Calculated properties

Ge (Fd-3m), ordered alloy with Sn substituting for 1 of 16 Ge atoms, R3m Ge15Sn cell, zero net charge, [111] tensile loading, transverse and shear stresses relaxed by r²SCAN -> lateral strain ε_lat normal to the plane containing the load axis and [1-10] at 1% longitudinal tensile strain -0.1 %, lateral strain ε_lat normal to the plane containing the load axis and [1-10] at 2.5% longitudinal tensile strain -0.3 %, lateral strain ε_lat normal to the plane containing the load axis and [1-10] at 5% longitudinal tensile strain -0.6 %, lateral strain ε_lat normal to the plane containing the load axis and [1-10] at 7.5% longitudinal tensile strain -0.8 %, lateral strain ε_lat normal to the plane containing the load axis and [1-10] at 10% longitudinal tensile strain -0.9 %, lateral strain ε_lat normal to the plane containing the load axis and [1-10] at 12.5% longitudinal tensile strain -1.1 %
amorphous InGaO_x (In/Ga = 3/1), O atom (bonded to 4 In; 3.11 Å from the defect) at interstitial H (charge -1; as H on metal; nearest metals In at 1.8 Å, In at 2.1 Å, In at 2.3 Å, In at 2.8 Å and In at 3.5 Å) by HSE06 on r2SCAN geometries (remark: such values missed their lab check; a learned potential made the glass; usually not the lowest form at this charge) -> nuclear quadrupole coupling constant C_Q of ¹⁷O 2.67 MHz
bare amorphous HfO2, recoil ejection of O from the surface, kick along the outward normal to the O atom, which has 4 O-Hf bonds to the surface and lies 2.20 Å below the highest atom, 1.19 nm² cell at 0 K, one trajectory after a recoil of 11.48 eV by r2SCAN molecular dynamics (remark: a learned potential made the glass) -> O rise (t = 4.64 fs) 0.54 Å, O rise (t = 9.56 fs) 1.07 Å, O rise (t = 14.14 fs) 1.52 Å, O rise (t = 20.7 fs) 2.05 Å, O rise (t = 28.84 fs) 2.58 Å, O rise (t = 36.77 fs) 3.02 Å
alpha-quartz SiO2 (P3221), Ga on Si's site next to P on Si's site, in its lowest form at each charge by HSEsol (remark: the supercell may bias an open shell's anisotropy; not checked against measurements) -> dE_f/dε_∥ ((001) biaxial strain, tension positive, charge state +1, EF = E_VBM) 1 meV/%, strain derivative of the defect formation energy for uniaxial stress along [100] (tensile strain positive), charge state +1, EF at the VBM, minimum over defect orientations -27 meV/%, upper limit over orientations of the formation energy vs. tensile strain slope, uniaxial stress along [100], charge +1, Fermi energy at the valence band edge 30 meV/%
hexagonal La2O3 (P-3m1), interstitial Pd, in the lowest form on its migration path by GGA-PBEsol (remark: a rival form or path lies close; not checked against measurements) -> algebraically smallest eigenvalue of Pij, the elastic dipole tensor, in the 0 charge state (positive if the crystal expands) 12.4 eV, median of the three elastic dipole tensor eigenvalues for the defect with charge 0 (positive when the crystal tends to expand) 13.5 eV, largest principal value of the elastic dipole tensor in charge state 0 (positive for lattice expansion) 25.7 eV
aqueous reaction with reactants HF and ZrF3(NH2) and products NH3 and ZrF4, non-ionized species at 1 mol·L⁻¹ in pure water, solvent not modeled explicitly by ωB97M-V/SMD//B3LYP-D4 (remark: checked against only a few measurements; the continuum hydrates HF too weakly) -> reaction free energy at 25 °C -114.7 kJ/mol, reaction electronic energy -117.9 kJ/mol
clean Pt(111), reaction F* + SiF3* → SiF4 (ligand's removal by a reducing agent's fragment; following SiF4 → SiF3* + F*; the grafted Si is bonded to one Pt of the surface), 1.07 nm² supercell by rev-vdW-DF2//r2SCAN+rVV10 (remark: not checked against measurements; its electronic state is in doubt) -> net reaction energy to the desorbed, separated products -0.86 eV, reaction energy, final state = products on the surface before desorption 0.01 eV
SiHCl3* → SiHCl2* + Cl* step on PtSi(011) with Si termination, axes b < a < c, and 5.1 F per nm² preadsorbed, supercell area of 1.58 nm² by harmonic transition-state theory on rev-vdW-DF2 (remark: this method missed its lab check on clean surfaces' barriers) -> lg(k_fwd/s⁻¹) at 200 °C -6.6, lg(k_fwd/s⁻¹) at 300 °C -3.4, lg(k_fwd/s⁻¹) at 400 °C -1.2, log10 of the reactive sticking coefficient at 300 °C, neglecting site blocking by the layer -17.0
sinoite (Si2N2O), B dopant on a Si site next to a P dopant on a Si site, most stable configuration of each charge state by DD-r2SCAN (remark: the pair may not be bound; not checked against measurements) -> relaxation volume (charge state -2, electron reservoir at the VBM) 0.7 Å3, relaxation volume ΔV_rel of the -2 charge state, Fermi energy at the conduction band edge -19.6 Å3, dE_f/dε_∥ ((001) biaxial strain, tension positive, charge state -2, EF = E_VBM) -56 meV/%, dE_f/dε (uniaxial stress ∥ [100], tensile ε > 0, q = -2, EF = E_VBM) -4 meV/%
N_2O≡Si• dangling bond with added S, near the Si4O5N2/Si(001) interface, 4.1 Å from interface 1 on the amorphous Si4O5N2 side by TASK (remark: one site in one model; shallow levels aren't counted; a lower structure may be missing; the passivant also bonds to other atoms) -> most stable charge state over the full Si bandgap -1 e
F on O's site in amorphous In-Ga-Zn oxide (In:Ga:Zn = 10:1:1) by DD-PBE0 (remark: a learned potential made the glass; not checked against measurements; a lower hop is often missed; one hop doesn't show how mobile it is; the sites that gave a value needn't be typical) -> standard deviation across sites of the lowest single-hop activation energy of F, charge +1 0.48 eV
Ti at the Σ19 (331)[1-10] symmetric tilt grain boundary in fcc Al, one solute atom per 0.87 nm² by r²SCAN (remark: this method missed its lab check; may depend on the cell's size) -> segregation energy at the preferred site with respect to the substitutional position in bulk Al (negative = exothermic) -0.08 eV
α-Al2O3 (R-3c), C on Al's site next to F on O's site, charge +3, spin 1/2, about C1 symmetry, nucleus: Al with 5 O at 1.80 to 1.92 Å, 1.9 Å from the atom with the most spin by PBEsol on HSE06 geometries (remark: the isotropic part lacks core polarization) -> ²⁷Al Fermi contact coupling A_iso -14.2 MHz, ²⁷Al dipolar hyperfine coupling b (A∥ = a_iso + 2b) 0.84 MHz
vapor-phase ligand metathesis of RuH(O)F3 with BH3 giving RuH2(O)F2 and BH2F by transition-state theory with Eckart tunneling on ωB97M-V//ωB97X-D3(BJ) (remark: not checked against measurements; a species has a lower, rearranged form; overstated, as the saddle lies below the reactants) -> common logarithm of the high-pressure limiting rate coefficient in cm³ molecule⁻¹ s⁻¹ at 100 °C -11.4, common logarithm of the high-pressure limiting rate coefficient in cm³ molecule⁻¹ s⁻¹ at 200 °C -11.7, common logarithm of the high-pressure limiting rate coefficient in cm³ molecule⁻¹ s⁻¹ at 300 °C -11.8, common logarithm of the high-pressure limiting rate coefficient in cm³ molecule⁻¹ s⁻¹ at 400 °C -11.9
reaction Mo(CH2CHCH2)Cp(CO)2* + O* → Mo(CH2CCH2)Cp(CO)2* + OH* on Mo(321) by harmonic transition-state theory on optB88-vdW//rev-vdW-DF2 (remark: the same calculation in rev-vdW-DF2 missed its lab check on barriers; an adsorbate's ring lies on the surface, and has nearly left its metal; the barrier may be far too high, as the path may not begin at the reactant's lowest pose; only an estimate, as no saddle converged) -> log10 of the site-normalized forward rate constant in s⁻¹ at unit coverages, 200 °C -3.6, log10 of the site-normalized forward rate constant in s⁻¹ at unit coverages, 300 °C -0.5, log10 of the site-normalized forward rate constant in s⁻¹ at unit coverages, 400 °C 1.7
gas-phase reaction Ga(OH)2F + H2O → Ga(OH)3 + HF by CCSD(T)//ωB97X-D3(BJ) -> heat of reaction ΔH at 298 K 21.1 kJ/mol
monoclinic ZrO2 (P2_1/c), Ru dopant on a Zr site, charge -1, spin 1/2, about C1 symmetry, nucleus: Zr with 7 O at 2.05 to 2.29 Å, 3.33 Å from the atom with the most spin by r2SCAN on HSE06 geometries (remark: hardly checked against measurements for such a metal; the isotropic part lacks core polarization; in a test radical the isotropic part was over 25% off the all-electron value) -> ⁹¹Zr anisotropic hyperfine coupling constant b (A∥ = a + 2b) -0.74 MHz
ZB GaN containing 8.33% lithium and 8.33% tantalum (cation basis), fully relaxed, single Ga40Li4Ta4N48 SQS by GGA-PBEsol (remark: not checked against measurements) -> energy difference from the wurtzite phase, E − E_wurtzite -19.7 meV per formula unit
β-Si3N4(0001) (clean, reconstructed surface), one impact of a neutral 25 eV N atom, incidence along the surface normal, impact parameter 1.78 Å with respect to N at 0.8 Å depth and 0.46 Å with respect to Si at 1.9 Å depth, surface temperature 0 K, depth counted downward from the top host atom by r2SCAN molecular dynamics (remark: one trajectory, not a mean) -> projectile depth after 22.6 fs 0.83 Å, projectile depth after 29 fs 0.69 Å, projectile depth after 42.4 fs 0.31 Å, projectile depth after 93.9 fs -0.74 Å, projectile depth after 162.5 fs -1.28 Å, projectile depth after 219.4 fs -0.63 Å
titanium-doped P6₃mc ZnO with 1.39% substitution on the zinc sublattice (5.9×10²⁰ dopant atoms/cm³), periodically repeated neutral dopants, lattice constants fixed at the undoped r2SCAN values, no SOC by r²SCAN (remark: the same calculation in HSE06 missed its lab check; the Fermi level is uncertain) -> Fermi level position above the VBM 2.412 eV, increase in the optical absorption threshold energy 1.317 eV
lone Ti adatom on stepped Os(0001) at the B step (triangular microfacet) by RPBE -> step-foot site energy referenced to the terrace -0.505 eV
diffusion of the interstitial N along the coincidence interface of tetragonal WSi2(110) with Ta-terminated WC-type TaN(0001), near-coincidence 4:9 cell, rotated through 0.2°, TaN layer under 3.1% and 2.3% in-plane strain by r²SCAN (remark: this method missed its lab check; an idealized interface) -> point-defect segregation energy from bulk WSi2 (negative if exothermic) -4.47 eV
gas-phase dissociation YCl2(NEt2)⁺ → YCl(NEt2)⁺ (rearranged) + Cl by ωB97M-V//ωB97X-D3(BJ) (remark: not checked against measurements) -> ΔE of dissociation at 0 K 3.32 eV
WC (P-6m2), F bound to the C vacancy, 6 W and 8 C around the fluorine atom by r²SCAN -> lowest of the three local vibrational mode energies of F (host atoms fixed) 43 meV, ħω_2 of F in the frozen host (ω1 ≤ ω2 ≤ ω3) 43 meV, vibrational quantum hν of F in a rigid host (stiffest of three modes) 43 meV
(V_O + 2F) defect near the interface of orthorhombic Hf0.5Zr0.5O2(100) on an amorphous Al2O3 layer, 0.0 Å from interface 1 on the amorphous Al2O3 side by HSE (remark: one site in one model; a metastable level; includes a wider rearrangement of the stack; this method missed its lab check) -> (+1/0) charge transition level above the VBM of orthorhombic Hf0.5Zr0.5O2 1.31 eV
ZB GaAs, Ta dopant on a Ga site, charge 0, spin 1, about Td symmetry, nucleus: Ta with 4 As at 2.52 Å, part of the defect and with the most spin by HSE (remark: transition-metal guests' couplings missed their lab check; the orbital term is left out, and may be large; the isotropic part lacks core polarization; in a test radical the isotropic part was over 25% off the all-electron value) -> ¹⁸¹Ta anisotropic hyperfine parameter b (A∥ = a + 2b) 0.00 MHz
the reaction cyclo[C(CHCH2)CHCHCHCH]* → cyclo[C(CHCH)CHCHCHCH]* + H* on Al-terminated Ni2Al3(10-11) by r2SCAN+rVV10//rev-vdW-DF2 (remark: the same calculation in rev-vdW-DF2 missed its lab check) -> forward activation barrier from the adsorbed reactant 1.85 eV
F-doped amorphous Ga-Zn-O (one F_O, Ga:Zn = 1:5), site average, EF at the conduction-band edge, referenced to ½F2 and ½O2 by HISS (remark: a learned potential made the glass; not checked against measurements) -> defect formation energy E^f[X^q] for q = +1 -0.25 eV
HfSiO4 (I4_1/amd), Pb dopant on a Si site by G0W0@r2SCAN + r2SCAN relaxation energies (remark: spin-orbit coupling matters here, and is left out; a charge may not be stable; the host's gap may be too narrow; not converged with the cell's size; not checked against measurements) -> (0/1-) charge transition level above the VBM 4.59 eV, (1-/2-) charge transition level above the VBM 4.55 eV
amorphous InGaZnO4, Ga atom (bonded to 4 O; 3.70 Å from the defect) at an O vacancy holding one H (charge -1; as H on metal; the missing O was bonded to 1 Ga and 3 Zn; nearest metals Zn at 1.6 Å, Zn at 1.8 Å, Ga at 1.9 Å, Zn at 2.0 Å and In at 3.4 Å) by LAK on r2SCAN geometries (remark: such values missed their lab check; a learned potential made the glass; metals trap two of the electrons, and in HSE06 such forms are almost never as stable as charge +1) -> C_Q (e²qQ/h) of ⁷¹Ga 9.5 MHz
amorphous 1:4:1 indium-gallium-zinc oxide, Ga atom (bonded to 5 O; 2.53 Å from the defect) at interstitial H (charge +1; as a hydroxyl; nearest metals Ga at 2.5 Å, Ga at 2.6 Å, Ga at 2.6 Å, Ga at 3.1 Å and Ga at 3.2 Å) by HSE06 on r2SCAN geometries (remark: such values missed their lab check; a learned potential made the glass) -> C_Q (e²qQ/h) of ⁷¹Ga 15.6 MHz
HfZrO4 (Pc), Ta dopant on a Hf site, spin magnetic moments of 1 and 0 μB in charge states -2 and -3, respectively by DD-r2SCAN (remark: one charge is never the lowest (negative U); a lower electronic state was found; the host also self-traps holes; such values missed their lab check) -> free-to-bound emission linewidth at 0 K (hole capture in charge state -3) 0.38 eV